Cs2SnS3 (#12)
functional: r2SCAN+rVV10
atomic volume: 35.7 Å^3/atom

BiNb3O9 (#11)
functional: DFT (r2SCAN)
density: 6.27 g cm⁻³
energy above the convex hull of competing phases: 13 meV per atom
atomisation energy per atom: 6.23 eV per atom

Sm2RhGe3 (P63/mmc)
functional: DFT (r2SCAN)
bulk modulus: 98 GPa

(H3O)4HfTaF12 (#2)
functional: r2SCAN+rVV10
density: 3.68 g cm⁻³
energy above the convex hull of competing phases: 77 meV per atom
atomisation energy per atom: 4.30 eV per atom

Rb2Ti2O5 (rubidium dititanate) (#12)
functional: DFT (r2SCAN)
computed E_g: 3.90 eV

LuIn2 (#65), (131) surface
functional: DFT (r2SCAN)
remark: on (131), next to Lu
r2SCAN energy of H2O fragments coadsorbed on neighboring sites: -1.83 eV

Er3Cu3Sb4 (#220)
functional: r2SCANh
remark: 4f levels left out
computed smallest direct band-gap energy E_g,dir: 0.83 eV
computed energy gap including spin-orbit interaction: 0.68 eV

Sc4Mg3Fe (#123)
functional: DFT (r2SCAN)
computed E_g: 0.00 eV